DFT results

crystal & case & method & remark & lowest-formation-energy charge state at the VBM of orthorhombic HfO$_{2}$ [e] & stable charge state with the Fermi level at the CBM of orthorhombic HfO$_{2}$ [e] \\
\hline
interstitial H near the interface of orthorhombic HfO2(100) on amorphous SiO2 & 0.9 Å into the amorphous SiO2 from interface 1, bonded to 1 O at charge +1, bonded to 1 Si at charge -1 & HSE06 hybrid DFT & one site in one model; shallow levels aren't counted & 1 & -1 \\